DFT results

| formula | method | remark | result |
|---|---|---|---|
| titanium-hafnium-niobium-aluminum glass (51 at.% Ti, 26 at.% Hf, 18 at.% Nb and 5 at.% Al) | r²SCAN | a learned potential made the glass; some cells are partly ordered | harmonic heat capacity (100 K) 0.183 J/(g K); harmonic heat capacity (150 K) 0.227 J/(g K); harmonic heat capacity (200 K) 0.248 J/(g K); harmonic heat capacity (250 K) 0.259 J/(g K); harmonic heat capacity (300 K) 0.265 J/(g K); harmonic heat capacity (400 K) 0.272 J/(g K) |
| amorphous Hf-Ba-La-O (cation ratio Hf:Ba:La = 55:39:6) | r2SCAN+rVV10 | a learned potential made the glass | harmonic heat capacity (500 K) 0.319 J/(g K); harmonic heat capacity (600 K) 0.327 J/(g K) |
| amorphous As47Te53 | r2SCAN+rVV10 | a learned potential made the glass | harmonic heat capacity (500 K) 0.239 J/(g K); harmonic heat capacity (600 K) 0.240 J/(g K) |
| amorphous Hf28.6Si7.4Al2.7O31.9N29.4 | r2SCAN+rVV10 | a learned potential made the glass | harmonic heat capacity (500 K) 0.342 J/(g K); harmonic heat capacity (600 K) 0.356 J/(g K) |
| amorphous germanium-antimony-tellurium-selenium (18 at.% Ge, 19 at.% Sb, 18 at.% Te and 45 at.% Se) | r2SCAN+rVV10 | a learned potential made the glass | harmonic heat capacity (100 K) 0.195 J/(g K); harmonic heat capacity (150 K) 0.226 J/(g K); harmonic heat capacity (200 K) 0.241 J/(g K); harmonic heat capacity (250 K) 0.248 J/(g K); harmonic heat capacity (300 K) 0.253 J/(g K); harmonic heat capacity (400 K) 0.257 J/(g K) |
| iron-tantalum-carbon glass (71 at.% Fe, 20 at.% Ta and 9 at.% C) | r²SCAN | a learned potential made the glass | harmonic heat capacity (500 K) 0.312 J/(g K); harmonic heat capacity (600 K) 0.316 J/(g K) |
| amorphous germanium-silicon-antimony-sulfur (50 at.% Ge, 7 at.% Si, 13 at.% Sb and 30 at.% S) | r2SCAN+rVV10 | a learned potential made the glass | harmonic heat capacity (500 K) 0.377 J/(g K); harmonic heat capacity (600 K) 0.381 J/(g K) |
| amorphous B-Si-P-O (cation ratio B:Si:P = 53:41:6) | r2SCAN+rVV10 | a learned potential made the glass; the cells have voids | harmonic heat capacity (500 K) 1.07 J/(g K); harmonic heat capacity (600 K) 1.16 J/(g K) |
| amorphous SiN0.351 (mass density 2.586 g cm⁻³) | r2SCAN+rVV10 | a learned potential made the glass | harmonic heat capacity (100 K) 0.244 J/(g K); harmonic heat capacity (150 K) 0.407 J/(g K); harmonic heat capacity (200 K) 0.539 J/(g K); harmonic heat capacity (250 K) 0.639 J/(g K); harmonic heat capacity (300 K) 0.715 J/(g K); harmonic heat capacity (400 K) 0.817 J/(g K) |
| amorphous Ti69Nb19Bi12 oxide | r2SCAN+rVV10 | a learned potential made the glass | harmonic heat capacity (500 K) 0.620 J/(g K); harmonic heat capacity (600 K) 0.642 J/(g K) |
| amorphous antimony-tellurium (28 at.% Sb and 72 at.% Te) | r2SCAN+rVV10 | a learned potential made the glass | harmonic heat capacity (100 K) 0.169 J/(g K); harmonic heat capacity (150 K) 0.184 J/(g K); harmonic heat capacity (200 K) 0.190 J/(g K); harmonic heat capacity (250 K) 0.192 J/(g K); harmonic heat capacity (300 K) 0.194 J/(g K); harmonic heat capacity (400 K) 0.196 J/(g K) |
| amorphous Sb23As17P9Se51 | r2SCAN+rVV10 | a learned potential made the glass | harmonic heat capacity (500 K) 0.292 J/(g K); harmonic heat capacity (600 K) 0.294 J/(g K) |